DFT results

[HSE06] K4ZnSb2 (R-3m), +2% biaxial strain in the (10-10) plane (remark: without LO-TO splitting): top zone-centre optical mode = 270 cm⁻¹
[LDA] Zn4Hg3S7 (I-4m2, tetragonal): calculated direct band gap = 0.607 eV
[optPBE-vdW] OsLuSi3 (I4mm, tetragonal): mean density of states in a window of roughly ±0.2 eV centred on E_F = 0.376 states/eV per atom
[r2SCAN+D3(BJ)-ATM] GaAg2Sr (R-3m, rhombohedral): V/N = 24.0 Å3/atom
[PBEsol+D3(BJ)] Hg4MgSTe4 (Imm2, orthorhombic): formation enthalpy = -0.24 eV atom⁻¹
[LDA] InTi5 (P-62m, hexagonal), +0.5% biaxial strain in the (0001) plane: calculated bandgap = 0.00 eV
[PBEsol] Hg4Zn2TeSe5 (Cm, monoclinic): G_VRH = 17.17 GPa, Young's modulus E in the Hill approximation = 46.48 GPa, ω_max(Γ) of the simulation cell = 213.3 cm⁻¹, isotropic Poisson ratio (VRH) = 0.353, polycrystalline P-wave velocity = 3.207 km/s, transverse sound velocity v_t of the polycrystalline aggregate = 1.528 km/s
[optB86b-vdW] PtFeCaSi2 (I-4m2, tetragonal): formation enthalpy = -0.74 eV atom⁻¹
[r2SCAN] CdLiNaSiS2Se2 (P1, triclinic): V/N = 24.0 Å3/atom
[EAM (force field)] Pd7Au (C2/m): G_VRH = 43.99 GPa, Young's modulus E in the Hill approximation = 122.3 GPa, ω_max(Γ) of the simulation cell = 203.2 cm⁻¹, ΔH_mix from the P63/mmc end members Pd and Au = -10.54 meV/atom, isotropic Poisson ratio (VRH) = 0.390, polycrystalline P-wave velocity = 4.335 km/s
[HSE06] InTi2P (P63/mmc, hexagonal): V/N = 17.8 Å3/atom
[GLLB-SC] SrPbN2 (I-42d): CBM effective mass = 0.30 m_e
[PBEsol] Ti2N2O (I4/mmm, tetragonal): min. optical phonon freq. at Γ (imag. as negative) = 201.7 cm⁻¹
[LDA] SnCa4As (P4/mmm, tetragonal): mean density of states in a window of roughly ±0.2 eV centred on E_F = 0.511 states/eV per atom
[r2SCAN] Cu3As (P6322): formation enthalpy = 0.18 eV atom⁻¹; vs measured: Cu3As (phase not stated): formation enthalpy -0.0304 eV/atom (298 K)
[PBEsol on HSE06 bands + spin-orbit coupling] ordered Ga0.25Al0.75N (R3m, rhombohedral), +1% biaxial strain in the (0001) plane: isotropically averaged electron mobility μ_e at 300 K = 535.7 cm²/Vs, 300 K electron mobility averaged within the strain plane = 545.0 cm²/Vs, 300 K electron mobility, perpendicular to the plane of strain = 517.3 cm²/Vs, μ_p at 300 K (isotropic average) = 28.01 cm²/Vs, μ_h (strain-plane average, 300 K) = 41.88 cm²/Vs, hole mobility μ_⊥ at 300 K (perpendicular to the strain plane) = 0.279 cm²/Vs; vs measured: Ga0.25Al0.75N (alloy, P63mc): electron mobility 26 cm²/(V s) (film, 5.6e+18 carriers per cm³, n-type, Si-doped)
[r2SCAN] Al6Zn3ZrHf2 (C2/m, monoclinic): V/N = 16.5 Å3/atom
[r2SCAN] KTaO3 (Pm-3m), +3.6% shear strain between [001] and [110]: nearest-neighbor distance averaged over all atoms = 2.153 Å, distance from tantalum to the closest atom in its first coordination shell = 1.995 Å, distance from Ta to its farthest first-shell neighbor = 1.996 Å
[HSE06] AuK3SeS (R3c, rhombohedral): calculated bandgap = 3.27 eV
[MS-B86bl] TiGe (P-6m2, hexagonal): mean density of states in a window of roughly ±0.2 eV centred on E_F = 0.514 states/eV per atom, spin polarization near the Fermi level = 69.15 %, highest spin moment of any atom = 0.969 μ_B
[mBEEF] Sn2CdPbTe4 (Pmmm, orthorhombic): formation enthalpy = -0.30 eV atom⁻¹
[rVV10] C6Br4O6Ru2 (C2/m, monoclinic), at 2 GPa: min. optical phonon freq. at Γ (imag. as negative) = 32.54 cm⁻¹
[PET-OMat-S (machine-learned potential)] Sn2CGe (P-4m2): C44 = 43.03 GPa, isotropic Poisson ratio (VRH) = 0.283, Vickers hardness H_V from an empirical formula = 5.164 GPa, polycrystalline P-wave velocity = 4.362 km/s, transverse sound velocity v_t of the polycrystalline aggregate = 2.401 km/s, θ_D from the mean sound velocity = 282.1 K
[r2SCAN+D3(BJ)] CdZn2S3 (P31m): formation enthalpy = -0.95 eV atom⁻¹
[r2SCAN-L] ordered Hg0.6Zn0.4Te (R3m, rhombohedral) (remark: doubtful: so small a gap may close between the k-points): calculated bandgap = 0.08 eV
[MS-B86bl] CsScSSe (R3m) (remark: doubtful): hole effective mass (harmonic mean over directions) = 0.597 m_e
[EAM (force field)] AgTiZr (P4/mmm, tetragonal) (remark: without LO-TO splitting): top zone-centre optical mode = 238 cm⁻¹
[SevenNet-l3i5 (machine-learned potential)] SnZrNbWS8 (P-1, triclinic) (remark: without LO-TO splitting): top zone-centre optical mode = 323 cm⁻¹
[HSE06] ZnNiSc2Si2 (Pmm2, orthorhombic): mean density of states in a window of roughly ±0.2 eV centred on E_F = 0.388 states/eV per atom
[PBEsol] BaSr2CaSe4 (P2/m) (remark: without LO-TO splitting): top zone-centre optical mode = 187 cm⁻¹
[SevenNet-l3i5 (machine-learned potential)] CuTaTi (P4/nmm, tetragonal), at 6 GPa (remark: without LO-TO splitting): top zone-centre optical mode = 259 cm⁻¹
[LDA] Be4IrTl (F-43m): formation enthalpy = -0.01 eV atom⁻¹